DFT results

| Formula | Functional | Remark | Result |
|---|---|---|---|
| P-4m2 InGaAs<sub>2</sub>(100) [zincblende (110)]/P2/c ZnWO<sub>4</sub>(110) stack | r²SCAN+rVV10 with HSE06 band edges | - | barrier height for holes going from InGaAs<sub>2</sub> to ZnWO<sub>4</sub> 3.51 eV; barrier height for electrons going from ZnWO<sub>4</sub> to InGaAs<sub>2</sub> -0.280 eV |
| R-3m CdCN2(01-12) on P-3m1 La2O2Se(0001) | r²SCAN+rVV10 with HSE06 band edges | - | barrier height for holes going from CdCN<sub>2</sub> to La<sub>2</sub>O<sub>2</sub>Se -0.441 eV; barrier height for electrons going from La<sub>2</sub>O<sub>2</sub>Se to CdCN<sub>2</sub> -0.105 eV |
| P-6m2 InSe(0001)/P4<sub>2</sub>/nmc HfO<sub>2</sub>(101) stack | r²SCAN+rVV10 with HSE06 band edges | - | barrier height for holes going from InSe to HfO<sub>2</sub> 2.45 eV; barrier height for electrons going from HfO<sub>2</sub> to InSe -2.75 eV |
| I4/mmm Ca<sub>2</sub>ZnN<sub>2</sub>(001)/F-43m ZnTe(110) stack | r²SCAN+rVV10 with HSE06 band edges | - | barrier height for holes going from Ca<sub>2</sub>ZnN<sub>2</sub> to ZnTe 0.752 eV; barrier height for electrons going from ZnTe to Ca<sub>2</sub>ZnN<sub>2</sub> 0.317 eV |
| P2<sub>1</sub>/c NdCuS<sub>2</sub>(001)/I-42d CuGaS<sub>2</sub>(101) stack | r²SCAN+rVV10 with HSE06 band edges | 4f levels left out | barrier height for holes going from NdCuS<sub>2</sub> to CuGaS<sub>2</sub> -0.531 eV; barrier height for electrons going from CuGaS<sub>2</sub> to NdCuS<sub>2</sub> -0.644 eV |
| R-3c AlF<sub>3</sub>(11-20)/Fm-3m CaO(100) stack, lattice match 2 | r²SCAN+rVV10 with HSE06 band edges | - | barrier height for holes going from AlF<sub>3</sub> to CaO -8.70 eV; barrier height for electrons going from CaO to AlF<sub>3</sub> -3.27 eV |
| Cmc2<sub>1</sub> BaZnF<sub>4</sub>(010)/F-43m GaAs(100) stack | r²SCAN+rVV10 with HSE06 band edges | - | barrier height for holes going from BaZnF<sub>4</sub> to GaAs -5.18 eV; barrier height for electrons going from GaAs to BaZnF<sub>4</sub> 0.682 eV |
| R3c BiAlO<sub>3</sub>(11-20)/F-43m GaP(110) stack | r²SCAN+rVV10 with HSE06 band edges | - | barrier height for holes going from BiAlO<sub>3</sub> to GaP -2.21 eV; barrier height for electrons going from GaP to BiAlO<sub>3</sub> -0.739 eV |